First-principles data

Task: estimate the r2SCAN meta-GGA result for Ni replacing Cu at the Σ5 [001](310) symmetrical tilt boundary of fcc Cu (one Ni atom per 0.20 nm² of boundary, pulled along its normal at 0 K with the lateral lattice held, 40-site bicrystal 3.6 Å across at its narrowest with boundaries 12 Å apart) (remark: not checked against measurements; the boundary hardly binds this guest, so it's unlikely to reach this coverage; usually a few % past an instability).
Answer: σ$_{ideal}$ (peak normal tensile stress) 16.6 GPa

Task: estimate the TASK on r2SCAN geometries result for AlSb (F-43m) with Te on 1.56% of the Sb sites (2.7×10²⁰ cm⁻³) (periodic array of neutral dopants, at the undoped r2SCAN+rVV10 lattice, no spin-orbit coupling) (remark: not checked against measurements).
Answer: L-valley energy relative to the conduction band minimum in the undoped host 0.373 eV, Δ(E$_L$ − E$_c$) of the L conduction valley on doping -0.003 eV, Γ-valley offset from the conduction band edge in the undoped material 0.956 eV and doping-induced shift of the Γ valley relative to the conduction band edge 0.030 eV

Task: estimate the r2SCAN+rVV10//rev-vdW-DF2 result for *HCOOH → *HCOO + *H on C$_2$H$_5$*-precovered Ru(0001), 4.9 C$_2$H$_5$* nm⁻² (1.02 nm² cell) (remark: not checked against measurements; the layer has a lower arrangement that the search missed; the search may have missed a lower arrangement of the layer).
Answer: reaction energy at infinite separation of the adsorbed species -1.48 eV

Q: What does r2SCAN+rVV10 give for a single Al adatom on bare rutile TiO2(110) (remark: may depend on the cell and k-mesh; depends on the slab's thickness)?
A: The shortest distance to an O atom at the transition state of the lowest-barrier hop is 1.74 angstrom, the height h at the TS of the most favorable hop, above the top atom of the clean surface is 1.80 angstrom, the Bader charge at the saddle point for the most favorable hop is 0.93 e and the magnitude of the adatom's Hirshfeld magnetic moment (spin only) at the easiest hop's transition state is 0.00 μB.

Task: estimate the RPBE on r2SCAN+rVV10 geometries result for a parallel-plate capacitor of wurtzite-type Al$_{0.67}$Sc$_{0.33}$N(0001) with both Mo(110) plates grounded (8 cation planes thick, ordered alloy with zigzag chains of the rarer cation, bcc Mo strained to fit the film, abrupt single-domain model, with Sc in place of all the outermost cations at its top interface, polarized toward the top interface) (remark: the same calculation in HSE06 missed its lab check).
Answer: n-type SBH (polarization away from the interface) 0.87 eV, electron Schottky barrier height with polarization pointing toward the interface 2.05 eV, hole Schottky barrier height with polarization pointing away from the interface 2.17 eV and Schottky barrier for holes Φ$_{Bp}$ (P toward the contact) 0.99 eV

Q: What does r2SCAN meta-GGA give for Be in an interstitial position (Be$_{i}$) in MoN in Pnma (remark: not checked against measurements; the perfect host can distort, which makes this less sure)?
A: The solution energy of Be relative to bulk Be is 2.02 eV.

Q: What does transition-state theory on rev-vdW-DF2//r2SCAN+rVV10 give for the reaction N-H* + InEt3 → N-InEt2* + C2H6 (first ligand exchange) on (0001) face of β-Si$_3$N$_4$ bearing 6.0 NH$_2$ and 6.0 NH per 100 Å² (1.50 nm² cell) (remark: r2SCAN+rVV10 missed its lab check on barriers)?
A: The log10 of the rate constant (s⁻¹) for reaction from the adsorbed state at 100 °C is -2.0, the log10 of the rate constant (s⁻¹) for reaction from the adsorbed state at 200 °C is 1.2, the log10 of the rate constant (s⁻¹) for reaction from the adsorbed state at 300 °C is 3.2 and the log10 of the rate constant (s⁻¹) for reaction from the adsorbed state at 400 °C is 4.7.

Task: estimate the B3LYP-D4/C-PCM with no outer waters result for HgBr(H$_2$O)$_4$⁺ (aq) (distorted square pyramidal, singlet).
Answer: highest harmonic frequency 3832 cm⁻¹

Q: What does ωB97M-V/SMD//B3LYP-D4 give for the second intermediate in the aqueous cleavage of the Si-Si bond of SiF3-Si(SiH3)(GeH3)2 (a cluster model of SiGe) by OH⁻ (3 further explicit waters, etchant at 1 mol/L, associative path; at this point: with the bond broken and a new group on the center)?
A: The intrinsic atomic orbital partial charge on the central silicon atom is 2.12 e, the IAO-derived partial atomic charge on the Si being displaced is -0.43 e and the WBI of the newly formed Si–O bond is 0.87.

Task: estimate the HSE06 hybrid DFT result for a Bi-for-Ce substitution in ceria (CeO$_2$) in Fm-3m (remark: spin-orbit coupling matters here, and is left out; r2SCAN misplaces the host's 4f levels; the host's gap may be too narrow; this method missed its lab check).
Answer: (+/-) CTL above the VBM 1.34 eV and (+/-) CTL below the CBM 2.29 eV

Q: What does DFT (PBEsol) give for Al_4 cluster on 1L-MoTe$_2$ (unreacted with the surface) (remark: the same calculation in r2SCAN+rVV10 missed its lab check)?
A: The energy of the heaped or upright form relative to the flat-lying form is 0.43 eV.

Task: estimate the PBEsol on r2SCAN geometries result for vacancy-mediated migration of Ta in Mo$_2$C in Pbcn (on Mo's site, paired with a vacancy of Mo, axes a < c < b) (remark: not checked against measurements).
Answer: solute–vacancy binding enthalpy at 0 K (positive when the pair is bound) 0.02 eV

Task: estimate the transition-state theory on RPBE//r2SCAN+rVV10 result for the reaction PH3(g) → PH2* + H* (dissociative adsorption; PH2 goes to the Al atom and H to the As atom) at two bonded surface atoms (bare Al and bare As) on unpassivated clean GaAs(110) surface (1.35 nm² cell) (remark: r2SCAN+rVV10 missed its lab check on barriers).
Answer: log10 r (r in s⁻¹ per free site), from the gas phase at 1 Torr and 400 °C -4.4, log10 r (r in s⁻¹ per free site), from the gas phase at 1 Torr and 550 °C -3.1, log10 r (r in s⁻¹ per free site), from the gas phase at 1 Torr and 700 °C -2.1, log10 of the rate constant in s⁻¹ from the adsorbed state at 400 °C 3.4, log10 of the rate constant in s⁻¹ from the adsorbed state at 550 °C 5.1 and log10 of the rate constant in s⁻¹ from the adsorbed state at 700 °C 6.3

Q: What does r2SCAN meta-GGA give for a Ga atom (bonded to 5 O; 3.65 Å from the defect) at an O vacancy holding two H (charge 0; as two H on metals; the missing O was bonded to 1 In, 2 Ga and 1 Zn; nearest metals Ga at 2.0 Å, Ga at 2.2 Å, In at 2.3 Å, Zn at 2.8 Å and Ga at 3.4 Å) in amorphous In-Ga-Zn oxide (In:Ga:Zn = 2:3:1) (remark: not checked against measurements; a learned potential made the glass; with the core hole its sign may differ)?
A: The initial-state gallium 1s core-electron binding energy minus its mean value in the film without defects is -0.08 eV and the Ga 1s BE shift (initial state only, same atom, defective minus pristine) is 0.24 eV.

Task: estimate the r2SCAN+rVV10 result for a surface Al atom (bonded to 9 Al, and to C of the adsorbate; 0.1 Å above the adsorbate-free surface's top heavy atom; one of 2 alike) beside the adsorbed product of the step W(CO)5* → W(CO)4* + CO* (earlier: W(CO)6 dissociates at its bond to CO) on bare Al(111) (coverage 0.91 per nm²) (remark: the product may have lower forms).
Answer: min. Al-Al bond distance 2.78 angstrom, maximum Al–Al bond length 2.92 angstrom and Al–C bond length to the adsorbate 2.01 angstrom

Q: What does RPBE//rev-vdW-DF2 give for the reaction Ni(CH2CHCH2)(Cp)* → Ni(cyclo[CCHCHCHCH])(CH2CHCH2)* + H* on Si-terminated NiSi2(111) precovered with 2.6 N(CH3)2 per nm² (1.15 nm² cell)?
A: The E$_{TS}$ − E(gas-phase reactant) is 2.18 eV and the change in transition-state energy from the clean surface, with both energies relative to the gas is 1.45 eV.